Relaxed structures from a DFT study of F on C's site at the Si core of the Lomer edge dislocation in SiC (F-43m)

They can include metastable forms and reference structures, such as a clean host or a free molecule. Learned potentials proposed many of the starting structures, and made any amorphous part.

The defect in the dipole's cell (C279FSi280, charge +1), relaxed in r2SCAN:
560
Lattice="15.3561 -15.482 -1.5404 15.3562 15.482 1.5401 0 0 12.3218" pbc="T T T"
Si 15.343 -13.827 -0.001
C 13.94 -12.66 -0.001
C 17.018 -12.74 -0.007
Si 15.755 -9.398 -0.001
Si 18.835 -9.426 0.001
Si 12.743 -9.325 0
Si 9.733 -9.216 0
C 14.281 -8.267 0
C 17.317 -8.299 0
C 20.435 -8.334 0.001
C 8.189 -8.206 0
C 11.274 -8.214 0
Si 6.64 -5.187 0
Si 9.716 -5.173 0
Si 12.721 -5.07 0
Si 15.721 -4.984 0
Si 18.814 -4.939 0
Si 21.964 -4.866 0
Si 25.122 -4.868 0
C 8.172 -4.193 0
C 5.16 -4.095 0
C 11.177 -4.057 0
C 14.148 -3.902 0
C 17.204 -3.855 0
C 20.334 -3.784 0
C 26.75 -3.788 0
C 23.543 -3.685 0
Si 6.717 -1.163 0
Si 9.19 -1.001 0.001
Si 4.197 -0.894 0
Si 12.155 -0.676 0
Si 1.159 -0.611 0
Si 15.231 -0.583 0
Si 18.347 -0.516 0
Si 28.749 -0.523 0
Si 21.55 -0.364 0
Si 25.546 -0.366 0
C 15.084 -14.91 1.539
Si 14.085 -11.57 1.539
Si 17.14 -11.637 1.537
C 15.679 -10.496 1.537
C 18.769 -10.547 1.542
C 12.687 -10.381 1.54
Si 8.188 -7.197 1.541
Si 11.271 -7.193 1.54
Si 14.284 -7.196 1.539
Si 17.323 -7.185 1.54
Si 20.433 -7.184 1.542
Si 23.546 -7.184 1.543
C 6.637 -6.193 1.544
C 9.731 -6.185 1.541
C 12.772 -6.118 1.539
C 15.782 -6.079 1.54
C 18.862 -6.065 1.54
C 21.988 -6.021 1.541
Si 8.165 -3.195 1.54
Si 11.087 -3.004 1.529
Si 14.021 -2.819 1.539
Si 17.084 -2.755 1.54
Si 20.25 -2.66 1.54
Si 26.834 -2.664 1.54
Si 23.543 -2.53 1.54
C 9.55 -2.031 1.518
C 12.413 -1.753 1.539
C 15.445 -1.668 1.54
C 18.549 -1.61 1.54
C 28.535 -1.615 1.54
C 21.768 -1.478 1.54
C 25.322 -1.479 1.54
Si 3.107 1.579 1.538
Si 13.319 1.598 1.542
Si 16.412 1.658 1.54
Si 19.439 1.753 1.54
Si 27.665 1.754 1.54
Si 22.261 2.081 1.54
Si 24.841 2.081 1.54
C 4.844 2.689 1.547
C 11.587 2.666 1.542
C 14.755 2.754 1.54
C 17.813 2.823 1.54
C 20.704 3.04 1.539
C 26.399 3.041 1.54
C 23.551 3.317 1.54
Si 6.631 5.984 1.547
Si 9.761 5.977 1.545
Si 12.903 6.042 1.541
Si 15.981 6.075 1.54
Si 18.992 6.151 1.54
Si 22.004 6.264 1.54
C 8.194 7.135 1.542
C 11.303 7.142 1.541
C 14.415 7.172 1.54
C 17.451 7.204 1.54
C 20.46 7.262 1.54
Si 18.979 10.377 1.54
Si 12.909 10.533 1.54
Si 15.987 10.47 1.54
C 17.549 11.543 1.54
C 14.514 11.613 1.54
Si 5.212 -3.096 1.574
C 6.719 -2.118 1.577
C 3.88 -1.852 1.577
Si 10.144 1.452 1.552
C 8.219 2.507 1.585
Si 6.417 1.697 1.724
C 5.95 0.406 3.017
Si 15.324 -13.825 3.08
C 13.927 -12.657 3.08
C 16.985 -12.728 3.079
Si 15.753 -9.399 3.079
Si 18.831 -9.427 3.084
Si 12.742 -9.325 3.08
Si 9.734 -9.217 3.081
C 14.279 -8.267 3.079
C 17.314 -8.298 3.08
C 20.432 -8.334 3.083
C 8.19 -8.207 3.081
C 11.273 -8.214 3.081
Si 6.648 -5.189 3.089
Si 9.72 -5.17 3.082
Si 12.722 -5.068 3.076
Si 15.723 -4.985 3.079
Si 18.814 -4.938 3.08
Si 21.964 -4.864 3.081
Si 25.123 -4.867 3.081
C 8.179 -4.189 3.085
C 5.164 -4.108 3.109
C 11.179 -4.051 3.072
C 14.151 -3.903 3.079
C 17.205 -3.855 3.08
C 20.334 -3.783 3.08
C 26.752 -3.787 3.08
C 23.544 -3.683 3.08
Si 7.037 -1.056 3.071
Si 9.325 -1.041 3.076
Si 4.165 -0.711 3.061
Si 12.187 -0.676 3.082
Si 1.132 -0.595 3.078
Si 15.241 -0.583 3.081
Si 18.35 -0.516 3.08
Si 28.741 -0.519 3.08
Si 21.55 -0.364 3.08
Si 25.544 -0.365 3.08
C 10.459 0.384 3.081
C 2.822 0.509 3.077
C 13.563 0.516 3.08
C 16.657 0.573 3.08
C 19.759 0.669 3.08
C 27.338 0.67 3.08
C 22.73 1.065 3.08
C 24.368 1.065 3.08
Si 8.223 3.658 3.119
Si 4.92 3.802 3.1
Si 11.471 3.773 3.086
Si 14.606 3.846 3.081
Si 17.657 3.91 3.08
Si 20.611 4.091 3.08
Si 26.486 4.093 3.081
Si 23.549 4.281 3.08
C 6.609 4.822 3.092
C 9.795 4.822 3.092
C 12.97 4.924 3.081
C 16.064 4.984 3.08
C 19.054 5.097 3.08
C 22.016 5.26 3.08
C 25.081 5.261 3.08
Si 11.298 8.29 3.083
Si 14.402 8.281 3.082
Si 17.436 8.267 3.082
Si 20.455 8.278 3.082
C 18.945 9.341 3.085
C 12.865 9.408 3.081
C 15.937 9.384 3.083
C 9.745 9.459 3.082
Si 17.659 12.606 3.096
Si 14.632 12.714 3.08
C 16.269 13.795 3.082
C 15.079 -14.91 4.621
Si 14.082 -11.568 4.621
Si 17.133 -11.632 4.621
C 18.768 -10.553 4.621
C 15.673 -10.492 4.621
C 12.684 -10.38 4.621
Si 8.191 -7.199 4.623
Si 11.273 -7.193 4.621
Si 14.285 -7.196 4.62
Si 17.322 -7.184 4.62
Si 20.432 -7.183 4.62
Si 23.546 -7.183 4.621
C 6.643 -6.198 4.627
C 9.733 -6.184 4.623
C 12.772 -6.117 4.618
C 15.782 -6.078 4.62
C 18.862 -6.064 4.62
C 21.988 -6.019 4.621
Si 8.182 -3.178 4.619
Si 5.248 -3.037 4.625
Si 11.116 -3.018 4.619
Si 14.033 -2.821 4.621
Si 17.089 -2.755 4.62
Si 20.252 -2.66 4.621
Si 26.836 -2.663 4.621
Si 23.545 -2.53 4.621
C 6.76 -2.048 4.618
C 9.596 -2.047 4.618
C 3.937 -1.768 4.619
C 12.435 -1.757 4.62
C 15.455 -1.669 4.62
C 18.553 -1.61 4.62
C 28.537 -1.613 4.62
C 21.77 -1.478 4.621
C 25.322 -1.479 4.621
Si 10.141 1.443 4.624
Si 6.26 1.459 4.626
Si 3.06 1.593 4.62
Si 13.324 1.597 4.621
Si 16.415 1.658 4.62
Si 19.439 1.753 4.62
Si 27.657 1.754 4.621
Si 22.259 2.081 4.62
Si 24.838 2.081 4.621
C 8.196 2.438 4.624
C 4.797 2.665 4.62
C 11.59 2.661 4.621
C 14.758 2.754 4.62
C 17.814 2.823 4.62
C 20.703 3.041 4.62
C 26.394 3.042 4.621
C 23.549 3.317 4.62
Si 6.626 5.981 4.629
Si 9.762 5.978 4.629
Si 12.903 6.042 4.623
Si 15.98 6.074 4.621
Si 18.992 6.149 4.621
Si 22.004 6.263 4.621
C 8.192 7.135 4.624
C 11.304 7.144 4.624
C 14.416 7.172 4.622
C 17.451 7.203 4.622
C 20.46 7.26 4.622
Si 18.98 10.374 4.634
Si 12.911 10.535 4.621
Si 15.988 10.471 4.628
C 17.551 11.54 4.635
C 14.517 11.615 4.622
Si 15.324 -13.825 6.161
C 13.928 -12.657 6.162
C 16.985 -12.728 6.163
Si 15.753 -9.398 6.162
Si 18.831 -9.427 6.157
Si 12.743 -9.325 6.162
Si 9.736 -9.219 6.162
C 14.279 -8.266 6.162
C 17.314 -8.298 6.16
C 20.432 -8.334 6.158
C 8.193 -8.211 6.161
C 11.275 -8.214 6.162
Si 6.65 -5.178 6.161
Si 9.722 -5.167 6.161
Si 12.729 -5.073 6.161
Si 15.726 -4.985 6.161
Si 18.816 -4.938 6.161
Si 21.965 -4.865 6.161
Si 25.124 -4.867 6.161
C 8.181 -4.178 6.161
C 5.177 -4.075 6.161
C 11.19 -4.059 6.161
C 14.156 -3.905 6.161
C 17.208 -3.856 6.161
C 20.336 -3.783 6.161
C 26.754 -3.786 6.161
C 23.545 -3.683 6.161
Si 7.038 -1.048 6.161
Si 9.334 -1.041 6.161
Si 4.179 -0.687 6.161
Si 12.193 -0.678 6.161
Si 1.132 -0.59 6.161
Si 15.245 -0.584 6.161
Si 18.352 -0.516 6.161
Si 28.74 -0.518 6.161
Si 21.551 -0.364 6.161
Si 25.543 -0.365 6.161
C 5.91 0.381 6.161
C 10.468 0.382 6.161
C 2.812 0.512 6.161
C 13.568 0.515 6.161
C 16.659 0.573 6.161
C 19.76 0.669 6.16
C 27.336 0.67 6.161
C 22.729 1.065 6.161
C 24.367 1.065 6.161
Si 8.193 3.608 6.161
Si 4.918 3.777 6.161
Si 11.466 3.769 6.161
Si 14.605 3.845 6.161
Si 17.656 3.908 6.16
Si 20.611 4.09 6.16
Si 26.485 4.093 6.161
Si 23.549 4.28 6.161
C 6.601 4.806 6.161
C 9.781 4.803 6.161
C 12.968 4.922 6.161
C 16.064 4.983 6.16
C 19.053 5.096 6.16
C 22.016 5.259 6.16
C 25.08 5.261 6.161
Si 11.301 8.294 6.161
Si 14.403 8.281 6.163
Si 17.438 8.265 6.165
Si 20.458 8.275 6.164
C 18.947 9.336 6.17
C 12.868 9.411 6.162
C 15.939 9.383 6.166
C 9.746 9.461 6.161
Si 17.689 12.643 6.16
Si 14.639 12.718 6.16
C 16.276 13.805 6.16
C 15.084 -14.91 7.702
Si 14.086 -11.57 7.702
Si 17.14 -11.636 7.704
C 15.679 -10.495 7.704
C 18.769 -10.546 7.699
C 12.687 -10.381 7.702
Si 8.191 -7.199 7.699
Si 11.273 -7.193 7.701
Si 14.285 -7.195 7.703
Si 17.323 -7.185 7.701
Si 20.434 -7.184 7.699
Si 23.547 -7.184 7.698
C 6.643 -6.198 7.695
C 9.733 -6.183 7.7
C 12.772 -6.116 7.704
C 15.783 -6.079 7.702
C 18.863 -6.065 7.701
C 21.988 -6.021 7.7
Si 8.182 -3.178 7.703
Si 5.248 -3.036 7.697
Si 11.116 -3.018 7.703
Si 14.033 -2.821 7.701
Si 17.089 -2.755 7.701
Si 20.252 -2.66 7.701
Si 26.836 -2.664 7.701
Si 23.545 -2.53 7.701
C 6.76 -2.048 7.704
C 9.596 -2.047 7.705
C 3.937 -1.768 7.703
C 12.435 -1.757 7.702
C 15.455 -1.669 7.701
C 18.553 -1.61 7.701
C 28.537 -1.613 7.701
C 21.77 -1.478 7.701
C 25.322 -1.479 7.701
Si 10.14 1.443 7.698
Si 6.259 1.459 7.696
Si 3.06 1.593 7.702
Si 13.323 1.597 7.7
Si 16.415 1.658 7.701
Si 19.439 1.753 7.701
Si 27.657 1.754 7.701
Si 22.259 2.081 7.701
Si 24.838 2.081 7.701
C 8.196 2.438 7.698
C 4.796 2.665 7.702
C 11.59 2.661 7.701
C 14.758 2.754 7.701
C 17.814 2.822 7.701
C 20.703 3.04 7.701
C 26.394 3.042 7.702
C 23.549 3.317 7.701
Si 6.626 5.981 7.693
Si 9.762 5.978 7.693
Si 12.902 6.041 7.7
Si 15.979 6.072 7.701
Si 18.993 6.147 7.701
Si 22.006 6.261 7.701
C 8.192 7.135 7.698
C 11.304 7.144 7.698
C 14.415 7.169 7.701
C 17.45 7.197 7.701
C 20.461 7.255 7.701
Si 18.995 10.39 7.701
Si 12.914 10.536 7.701
Si 15.999 10.481 7.701
C 14.522 11.618 7.701
C 17.571 11.563 7.701
Si 15.343 -13.827 9.242
C 13.94 -12.66 9.243
C 17.018 -12.74 9.248
Si 15.755 -9.398 9.243
Si 18.835 -9.426 9.24
Si 12.743 -9.325 9.242
Si 9.735 -9.217 9.242
C 14.281 -8.267 9.243
C 17.317 -8.299 9.242
C 20.435 -8.334 9.24
C 8.191 -8.207 9.241
C 11.274 -8.214 9.242
Si 6.648 -5.189 9.232
Si 9.72 -5.17 9.24
Si 12.722 -5.068 9.246
Si 15.723 -4.985 9.242
Si 18.815 -4.939 9.241
Si 21.965 -4.865 9.241
Si 25.123 -4.868 9.241
C 8.179 -4.189 9.237
C 5.164 -4.108 9.213
C 11.179 -4.051 9.25
C 14.151 -3.903 9.243
C 17.206 -3.855 9.242
C 20.335 -3.784 9.241
C 26.752 -3.787 9.241
C 23.544 -3.684 9.241
Si 9.325 -1.041 9.246
Si 12.187 -0.676 9.24
Si 1.132 -0.595 9.244
Si 15.241 -0.583 9.241
Si 18.35 -0.516 9.241
Si 28.741 -0.519 9.242
Si 21.55 -0.364 9.241
Si 25.544 -0.365 9.242
C 10.459 0.384 9.241
C 2.822 0.509 9.245
C 13.563 0.516 9.242
C 16.657 0.573 9.241
C 19.759 0.669 9.241
C 27.338 0.67 9.242
C 22.73 1.065 9.241
C 24.368 1.065 9.242
Si 8.223 3.658 9.203
Si 4.92 3.802 9.221
Si 11.471 3.772 9.236
Si 14.605 3.845 9.241
Si 17.657 3.908 9.241
Si 20.612 4.09 9.241
Si 26.487 4.093 9.242
Si 23.55 4.28 9.242
C 6.609 4.822 9.23
C 9.794 4.822 9.23
C 12.97 4.923 9.241
C 16.064 4.982 9.242
C 19.054 5.095 9.241
C 22.017 5.258 9.242
C 25.082 5.26 9.242
Si 11.299 8.291 9.239
Si 14.402 8.281 9.239
Si 17.438 8.265 9.237
Si 20.458 8.275 9.238
C 18.947 9.336 9.232
C 12.867 9.409 9.241
C 15.939 9.383 9.236
C 9.746 9.459 9.241
Si 17.689 12.643 9.242
Si 14.639 12.718 9.242
C 16.276 13.805 9.242
Si 7.037 -1.055 9.251
Si 4.165 -0.71 9.261
C 5.949 0.405 9.305
Si 6.416 1.697 10.597
Si 5.212 -3.096 10.748
C 6.72 -2.117 10.745
C 3.88 -1.852 10.745
C 8.219 2.507 10.736
C 15.114 -14.913 10.782
Si 14.09 -11.569 10.782
Si 17.148 -11.636 10.782
C 18.779 -10.55 10.782
C 15.684 -10.496 10.782
C 12.689 -10.381 10.782
Si 8.188 -7.197 10.781
Si 11.271 -7.193 10.782
Si 14.285 -7.196 10.782
Si 17.323 -7.185 10.782
Si 20.435 -7.184 10.782
Si 23.547 -7.185 10.781
C 6.638 -6.193 10.778
C 9.731 -6.185 10.781
C 12.772 -6.118 10.783
C 15.782 -6.078 10.782
C 18.863 -6.065 10.782
C 21.988 -6.021 10.782
Si 8.165 -3.195 10.782
Si 11.087 -3.004 10.794
Si 14.021 -2.819 10.783
Si 17.084 -2.755 10.782
Si 20.25 -2.66 10.782
Si 26.834 -2.665 10.782
Si 23.543 -2.53 10.782
C 9.551 -2.03 10.804
C 12.414 -1.753 10.783
C 15.445 -1.668 10.782
C 18.549 -1.61 10.782
C 28.535 -1.615 10.781
C 21.769 -1.478 10.782
C 25.321 -1.479 10.782
Si 10.143 1.452 10.77
Si 3.107 1.579 10.784
Si 13.319 1.598 10.781
Si 16.412 1.658 10.781
Si 19.439 1.753 10.781
Si 27.665 1.754 10.782
Si 22.261 2.081 10.782
Si 24.841 2.081 10.782
C 4.843 2.689 10.775
C 11.587 2.666 10.78
C 14.755 2.753 10.782
C 17.813 2.822 10.782
C 20.704 3.039 10.782
C 26.399 3.041 10.783
C 23.551 3.316 10.782
Si 6.631 5.985 10.774
Si 9.761 5.977 10.776
Si 12.903 6.042 10.78
Si 15.981 6.074 10.781
Si 18.993 6.149 10.78
Si 22.005 6.263 10.781
C 8.194 7.135 10.779
C 11.304 7.142 10.781
C 14.415 7.171 10.78
C 17.451 7.203 10.78
C 20.461 7.26 10.78
Si 18.98 10.374 10.768
Si 12.91 10.534 10.781
Si 15.988 10.47 10.774
C 17.551 11.54 10.767
C 14.517 11.615 10.781
C 10.387 0.395 12.322
C 2.936 0.48 12.322
C 13.54 0.517 12.322
C 16.648 0.574 12.322
C 19.756 0.669 12.322
C 27.348 0.671 12.322
C 22.731 1.064 12.322
C 24.37 1.065 12.322
F 6.462 1.189 12.321
Si 8.21 3.66 12.322
Si 4.941 3.808 12.322
Si 11.47 3.771 12.322
Si 14.605 3.846 12.322
Si 17.657 3.909 12.322
Si 20.611 4.091 12.321
Si 26.489 4.093 12.322
Si 23.55 4.281 12.322
C 6.615 4.826 12.322
C 9.789 4.813 12.322
C 12.969 4.924 12.322
C 16.064 4.984 12.322
C 19.054 5.097 12.321
C 22.017 5.26 12.322
C 25.082 5.261 12.322
Si 11.298 8.29 12.322
Si 14.402 8.281 12.321
Si 17.437 8.267 12.32
Si 20.455 8.278 12.319
C 18.946 9.342 12.317
C 12.865 9.408 12.321
C 15.937 9.384 12.319
C 9.745 9.459 12.322
Si 17.659 12.607 12.306
Si 14.632 12.713 12.322
C 16.269 13.794 12.32
